We ran PBE on Ta₄Co₇P₆ (space group Im3̄m, #229) and found that its volume per atom is 12 Å^3/atom.
When CdCuAl₄O₈ (space group F4̄3m, #216) is calculated with PBE, the magnetic moment is 0.1 μB per atom.
We ran PET-OMAD-S (machine-learned potential) on In3Ga2AsN6 (space group P3m1) and found that its formation energy from the elements is 0.0 eV/atom.
When Sr₂ZrRuO₆ (space group C2/m, #12) (-2.4% uniaxial strain along [001], other dimensions held) is calculated with PBE (remark: doubtful), the E(ε) − E(0) is 7.453 meV atom⁻¹.
We ran LDA on a 2D sheet of CoNiBr₄ (+1.5% biaxial strain in its plane) and found that its calculated energy gap is 0.0 eV.
We ran PET-OMAD-S (machine-learned potential) on MgPbO₂ (space group P4/nmm, #129) (-0.8% uniaxial strain along [001]) and found that its volume per atom is 18 Å^3/atom.
When NbMo₃C₂N₂ (space group Pm, #6) (-1.6% biaxial strain in the (010) plane) is calculated with optB88-vdW, the N(E) within ~0.2 eV of EF is 0.284 states/eV per atom.
When TiTaSiGe (space group Pmmn, #59) (+2.4% biaxial strain in the (100) plane) is calculated with r2SCAN, the volume per atom is 16 Å^3/atom.